Simulation summary

Calculations on the (0001) facet of MoTe2 [P63/mmc, No. 194] (2H polytype, 28.4 Å slab, relaxed in the 1×1 cell, cut between atomic planes 3.52 Å apart, with Te outermost on both sides, for the Mo atom 1.79 Å below the outermost atom) with r2SCAN+rVV10 yield an atomic displacement along the outward surface normal from the bulk-truncated position of 0.01 Å, a lateral atomic relaxation from the bulk-truncated position of 0.00 Å, a Bader charge of 0.64 e and a minimum Mo-Te distance of 2.723 Å.
Calculations on the reaction Rh(EtCp)(cod)* → Rh(cyclo[CH2CH2CHCHCH2CHCHCH])(EtCp)* + H* on Rh(211) precovered with 1.1 (EtCp) per nm² (1.78 nm² cell, cod: 1,5-cyclooctadiene) with r2SCAN+rVV10//rev-vdW-DF2 (remark: the same calculation in rev-vdW-DF2 missed its lab check on clean surfaces' barriers; an adsorbate's ring lies on the surface, and has nearly left its metal; the slab's lower magnetic state isn't used) yield a forward activation barrier from the adsorbed reactant of 0.68 eV.
Calculations on the band of the antisymmetric N-H stretch of NH2 bonded to Hf (one mode per cell) at the reacting site before the step N-HfCl2(NH2)* + NH3 → N-HfCl(NH2)2* + HCl (earlier: HfCl4 binds at N-H and loses Cl as HCl, then NH3 replaces the grafted group's Cl with NH2, releasing HCl) on β-Si3N4(0001) with 6.0 NH2 and 6.0 NH per nm² (1.5 nm² cell) with GGA-PBEsol (remark: not checked against measurements; rough, from few k-points) yield an IR intensity per cell summed over both in-plane directions of 0.5 km/mol.
Calculations on C on Si's site next to C on Si's site in 4H-SiC [P63mc] (4H polytype, charge +1, spin 1/2, on the quasi-cubic site of Si and the quasi-cubic site of Si, about C1 symmetry, nucleus: C with 3 C at 1.52 to 1.53 Å, part of the defect, 2.73 Å from the atom with the most spin) with r2SCAN on HSE06 geometries yield a local spin population from Voronoi analysis of -0.017 electrons.